First-principles data

- Sn<sub>3</sub>Zr<sub>2</sub>S<sub>5</sub>Se<sub>5</sub> (space group Cm, monoclinic), isolated sheet, 2 layers: HSE06+D3(BJ) theoretical smallest direct gap 1.343 eV
- In<sub>2</sub>V<sub>3</sub>Ti (space group Amm2, orthorhombic): DFT (r2SCAN) density 7.241 g/cm³, mean distance to the nearest neighbour 2.665 Å, lattice constant a 4.578 Å, lattice constant b 4.575 Å, lattice constant c 9.423 Å, mean distance from V to its 4 nearest neighbours 2.565 Å
- ZnRh<sub>3</sub>Cr<sub>2</sub> (space group P4/mmm, tetragonal): DFT (r2SCAN) density of states within about 0.2 eV of the Fermi level 0.791 states/eV per atom, spin polarisation near the Fermi level 65.79 %, largest spin moment on one atom 2.742 μB
- Zn<sub>2</sub>AuTi(110) (space group F-43m, cubic), 8.8 Å film: hybrid DFT (HSE06) (remark: doubtful: it includes the strain energy of another functional's geometry) surface energy 1.3 J/m²